compound & system & method & remark & result \\
\hline
gaseous GaMe(NMe2)2 & name: bis(dimethylamido)(methyl)gallium & binary-encounter-Bethe (BEB) theory on Hartree-Fock orbitals with an ωB97M-V threshold & not checked against measurements & peak total electron-impact ionization cross section 21.4 Å²; electron energy at the peak of the ionization cross section 76 eV \\
gaseous SiF3(NH3) & name: amminetrifluorosilicon & binary-encounter-Bethe (BEB) theory on Hartree-Fock orbitals with an ωB97M-V threshold & not checked against measurements & peak total electron-impact ionization cross section 8.06 Å²; electron energy at the peak of the ionization cross section 102 eV \\
gaseous V(OH)4 & name: tetrahydroxovanadium & binary-encounter-Bethe (BEB) theory on Hartree-Fock orbitals with an ωB97M-V threshold & not checked against measurements; its ionization threshold is unsure; Hartree-Fock's electronic state may differ from DFT's & peak total electron-impact ionization cross section 9.88 Å²; electron energy at the peak of the ionization cross section 100 eV \\
gaseous BBr3(OMe2) & name: tribromo(dimethyl ether)boron & binary-encounter-Bethe (BEB) theory on Hartree-Fock orbitals with an ωB97M-V threshold & not checked against measurements & peak total electron-impact ionization cross section 20.5 Å²; electron energy at the peak of the ionization cross section 68 eV \\
gaseous Ru(CO)2 & name: dicarbonylruthenium & binary-encounter-Bethe (BEB) theory on Hartree-Fock orbitals with an ωB97M-V threshold & not checked against measurements; Hartree-Fock's electronic state may differ from DFT's & peak total electron-impact ionization cross section 11.6 Å²; electron energy at the peak of the ionization cross section 84 eV \\
gaseous InBr3(NCMe) & name: (acetonitrile)tribromoindium & binary-encounter-Bethe (BEB) theory on Hartree-Fock orbitals with an ωB97M-V threshold & not checked against measurements & peak total electron-impact ionization cross section 21.7 Å²; electron energy at the peak of the ionization cross section 66 eV \\
gaseous VCl3(SH) & name: trichloro(sulfanyl)vanadium & binary-encounter-Bethe (BEB) theory on Hartree-Fock orbitals with an ωB97M-V threshold & not checked against measurements; its ionization threshold is unsure; Hartree-Fock's electronic state may differ from DFT's & peak total electron-impact ionization cross section 15.2 Å²; electron energy at the peak of the ionization cross section 73 eV \\
gaseous GaEt2Cl & name: chlorodiethylgallium & binary-encounter-Bethe (BEB) theory on Hartree-Fock orbitals with an ωB97M-V threshold & not checked against measurements & peak total electron-impact ionization cross section 17.2 Å²; electron energy at the peak of the ionization cross section 74 eV \\
gaseous NtBu & name: tert-butylnitrene & binary-encounter-Bethe (BEB) theory on Hartree-Fock orbitals with an ωB97M-V threshold & - & peak total electron-impact ionization cross section 11.9 Å² \\
gaseous GaCl3(OH2) & name: aquatrichlorogallium & binary-encounter-Bethe (BEB) theory on Hartree-Fock orbitals with an ωB97M-V threshold & not checked against measurements & peak total electron-impact ionization cross section 13.7 Å²; electron energy at the peak of the ionization cross section 76 eV \\
gaseous PbF3 & name: lead trifluoride & binary-encounter-Bethe (BEB) theory on Hartree-Fock orbitals with an ωB97M-V threshold & not checked against measurements; too low, as an outer core shell is left out & peak total electron-impact ionization cross section 5.83 Å²; electron energy at the peak of the ionization cross section 108 eV \\
gaseous MnBr2 & name: manganese dibromide & binary-encounter-Bethe (BEB) theory on Hartree-Fock orbitals with an ωB97M-V threshold & not checked against measurements; its ionization threshold is unsure; Hartree-Fock's electronic state may differ from DFT's & peak total electron-impact ionization cross section 11.1 Å²; electron energy at the peak of the ionization cross section 63 eV \\
gaseous SnBr & name: tin monobromide & binary-encounter-Bethe (BEB) theory on Hartree-Fock orbitals with an ωB97M-V threshold & not checked against measurements & peak total electron-impact ionization cross section 9.09 Å²; electron energy at the peak of the ionization cross section 50 eV \\
gaseous ZrCl3(StBu) & name: (tert-butanethiolato)trichlorozirconium & binary-encounter-Bethe (BEB) theory on Hartree-Fock orbitals with an ωB97M-V threshold & not checked against measurements; Hartree-Fock's electronic state may differ from DFT's & peak total electron-impact ionization cross section 25.9 Å²; electron energy at the peak of the ionization cross section 72 eV \\
gaseous YH(OMe)2 & name: hydridodimethoxoyttrium & binary-encounter-Bethe (BEB) theory on Hartree-Fock orbitals with an ωB97M-V threshold & not checked against measurements; Hartree-Fock's electronic state may differ from DFT's & peak total electron-impact ionization cross section 13.4 Å²; electron energy at the peak of the ionization cross section 79 eV \\
gaseous HfCl3(OSiMe3) & name: trichloro(trimethylsiloxo)hafnium & binary-encounter-Bethe (BEB) theory on Hartree-Fock orbitals with an ωB97M-V threshold & not checked against measurements; Hartree-Fock's electronic state may differ from DFT's & peak total electron-impact ionization cross section 24.9 Å²; electron energy at the peak of the ionization cross section 74 eV \\
gaseous BH2(NEtMe) & name: (ethylmethylamino)borane & binary-encounter-Bethe (BEB) theory on Hartree-Fock orbitals with an ωB97M-V threshold & not checked against measurements & peak total electron-impact ionization cross section 12.5 Å²; electron energy at the peak of the ionization cross section 76 eV \\
gaseous FeCp(CO) & name: carbonyl(cyclopentadienyl)iron & binary-encounter-Bethe (BEB) theory on Hartree-Fock orbitals with an ωB97M-V threshold & not checked against measurements; Hartree-Fock's electronic state may differ from DFT's & peak total electron-impact ionization cross section 15.8 Å²; electron energy at the peak of the ionization cross section 82 eV \\
gaseous TiF3(NH2) & name: amidotrifluorotitanium & binary-encounter-Bethe (BEB) theory on Hartree-Fock orbitals with an ωB97M-V threshold & not checked against measurements; Hartree-Fock's electronic state may differ from DFT's & peak total electron-impact ionization cross section 7.81 Å²; electron energy at the peak of the ionization cross section 110 eV \\
gaseous VI3 & name: vanadium triiodide & binary-encounter-Bethe (BEB) theory on Hartree-Fock orbitals with an ωB97M-V threshold & not checked against measurements; its ionization threshold is unsure; Hartree-Fock's electronic state may differ from DFT's & peak total electron-impact ionization cross section 18.1 Å²; electron energy at the peak of the ionization cross section 56 eV \\
gaseous MoOBr3 & name: tribromooxomolybdenum & binary-encounter-Bethe (BEB) theory on Hartree-Fock orbitals with an ωB97M-V threshold & not checked against measurements; its ionization threshold is unsure; Hartree-Fock's electronic state may differ from DFT's & peak total electron-impact ionization cross section 15.9 Å²; electron energy at the peak of the ionization cross section 70 eV \\
gaseous Ni(OAc)2 & name: bis(acetato)nickel & binary-encounter-Bethe (BEB) theory on Hartree-Fock orbitals with an ωB97M-V threshold & not checked against measurements; Hartree-Fock's electronic state may differ from DFT's; a ground state's spin is unsure & peak total electron-impact ionization cross section 16.0 Å²; electron energy at the peak of the ionization cross section 98 eV \\
gaseous [LiI]2 & name: lithium iodide dimer & binary-encounter-Bethe (BEB) theory on Hartree-Fock orbitals with an ωB97M-V threshold & not checked against measurements & peak total electron-impact ionization cross section 14.7 Å²; electron energy at the peak of the ionization cross section 48 eV \\
gaseous BFBr2 & name: dibromofluoroborane & binary-encounter-Bethe (BEB) theory on Hartree-Fock orbitals with an ωB97M-V threshold & not checked against measurements & peak total electron-impact ionization cross section 9.65 Å²; electron energy at the peak of the ionization cross section 72 eV \\